Computed values

At the HSE06 + SOC level, electrons in Cu2HgSnTe3S [Cm] shows a (PF/τ)_max (300 K, abs(S) ≥ 100 μV/K) of 2.2 ×10¹⁰ W/(m K² s), a (PF/τ)_max (600 K, abs(S) ≥ 100 μV/K) of 7.2 ×10¹⁰ W/(m K² s) and a (PF/τ)_max (900 K, abs(S) ≥ 100 μV/K) of 15 ×10¹⁰ W/(m K² s).
At the r2SCAN + SOC level, holes in Ba7Cl2F12 [P-6] (remark: The holes are so heavy that they may hop rather than move in bands, which the calculation assumes) shows a maximum PF/τ at 300 K of 3.1 ×10¹⁰ W/(m K² s), a maximum PF/τ at 600 K of 3.3 ×10¹⁰ W/(m K² s) and a maximum PF/τ at 900 K of 3.6 ×10¹⁰ W/(m K² s).
According to HSE06 + SOC, holes in BaNbF7 [P21/m] (remark: The holes are so heavy that they may hop rather than move in bands, which the calculation assumes) has a maximum PF/τ at 300 K of 9.0 ×10¹⁰ W/(m K² s), a maximum PF/τ at 600 K of 11 ×10¹⁰ W/(m K² s) and a maximum PF/τ at 900 K of 10 ×10¹⁰ W/(m K² s).
At the HSE06 + SOC level, negative charge carriers (e⁻) in Ba$_3$Sr$_2$CaTe$_6$ [C2/m] shows a maximum PF/τ at 300 K of 10 ×10¹⁰ W/(m K² s), a maximum PF/τ at 600 K of 27 ×10¹⁰ W/(m K² s) and a maximum PF/τ at 900 K of 46 ×10¹⁰ W/(m K² s).
According to HSE06 + SOC, negative charge carriers (e⁻) in Ba$_2$BiTaO$_6$ [R-3] has a maximum PF/τ at 300 K of 11 ×10¹⁰ W/(m K² s), a maximum PF/τ at 600 K of 34 ×10¹⁰ W/(m K² s) and a maximum PF/τ at 900 K of 55 ×10¹⁰ W/(m K² s).
At the HSE06 + SOC level, holes in SrPdF6 [R-3] (remark: The holes are so heavy that they may hop rather than move in bands, which the calculation assumes) shows a maximum PF/τ at 300 K of 11 ×10¹⁰ W/(m K² s), a maximum PF/τ at 600 K of 9.4 ×10¹⁰ W/(m K² s) and a maximum PF/τ at 900 K of 8.8 ×10¹⁰ W/(m K² s).
According to HSE06 + SOC, holes in CuMg$_2$GaSe$_4$ [I-42m] has a (PF/τ)_max (300 K, abs(S) ≥ 100 μV/K) of 10 ×10¹⁰ W/(m K² s).
At the HSE06 + SOC level, negative charge carriers (e⁻) in CuAu-ordered GaAlN$_2$ shows a (PF/τ)_max (300 K, abs(S) ≥ 100 μV/K) of 2.2 ×10¹⁰ W/(m K² s), a (PF/τ)_max (600 K, abs(S) ≥ 100 μV/K) of 7.9 ×10¹⁰ W/(m K² s) and a (PF/τ)_max (900 K, abs(S) ≥ 100 μV/K) of 33 ×10¹⁰ W/(m K² s).
At the HSE06 + SOC level, holes in Zn$_2$VO$_3$(PO$_4$) [Cm] shows a maximum PF/τ at 300 K of 6.7 ×10¹⁰ W/(m K² s), a maximum PF/τ at 600 K of 16 ×10¹⁰ W/(m K² s) and a maximum PF/τ at 900 K of 24 ×10¹⁰ W/(m K² s).
According to r2SCAN + SOC, negative charge carriers (e⁻) in TlLuS$_2$ [R-3m] has a maximum PF/τ at 300 K of 13 ×10¹⁰ W/(m K² s), a maximum PF/τ at 600 K of 34 ×10¹⁰ W/(m K² s) and a maximum PF/τ at 900 K of 57 ×10¹⁰ W/(m K² s).
According to r2SCAN + SOC, holes in Zn$_3$InGaO$_6$ [R3m] has a maximum PF/τ at 300 K of 7.6 ×10¹⁰ W/(m K² s), a maximum PF/τ at 600 K of 15 ×10¹⁰ W/(m K² s) and a maximum PF/τ at 900 K of 22 ×10¹⁰ W/(m K² s).
At the r2SCAN + SOC level, negative charge carriers (e⁻) in Sr$_3$Ga$_4$O$_9$ [P-1] shows a maximum PF/τ at 300 K of 2.6 ×10¹⁰ W/(m K² s), a maximum PF/τ at 600 K of 7.1 ×10¹⁰ W/(m K² s) and a maximum PF/τ at 900 K of 13 ×10¹⁰ W/(m K² s).
At the HSE06 + SOC level, negative charge carriers (e⁻) in BiTeO$_4$ [C2] shows a maximum PF/τ at 300 K of 8.6 ×10¹⁰ W/(m K² s), a maximum PF/τ at 600 K of 20 ×10¹⁰ W/(m K² s) and a maximum PF/τ at 900 K of 27 ×10¹⁰ W/(m K² s).
At the r2SCAN + SOC level, holes in HoAgSn [P63mc] (remark: The undoped crystal's own electrons and holes change the coefficient by 10 μV/K or more up to 10²⁰ per cm³ at 300 K, up to 10²⁰ at 600 K and up to 10²¹ at 900 K, and the second set's often at heavier doping and lower temperature too. Those values, of which some even have their sign reversed, hang on the overlap, and on giving electrons and holes the same relaxation time. r2SCAN can close a real gap. In the DFT code and without spin-orbit coupling, HSE06 gives these bands no gap) shows a maximum PF/τ at 300 K of 0.38 ×10¹⁰ W/(m K² s), a maximum PF/τ at 600 K of 1.3 ×10¹⁰ W/(m K² s) and a maximum PF/τ at 900 K of 2.2 ×10¹⁰ W/(m K² s).
At the HSE06 + SOC level, negative charge carriers (e⁻) in orthorhombic yttrium trifluoride shows a maximum PF/τ at 300 K of 19 ×10¹⁰ W/(m K² s), a maximum PF/τ at 600 K of 30 ×10¹⁰ W/(m K² s) and a maximum PF/τ at 900 K of 32 ×10¹⁰ W/(m K² s).
At the HSE06 + SOC level, negative charge carriers (e⁻) in calcium cyanamide [R-3m] shows a (PF/τ)_max (300 K, abs(S) ≥ 100 μV/K) of 3.5 ×10¹⁰ W/(m K² s) and a (PF/τ)_max (600 K, abs(S) ≥ 100 μV/K) of 9.7 ×10¹⁰ W/(m K² s).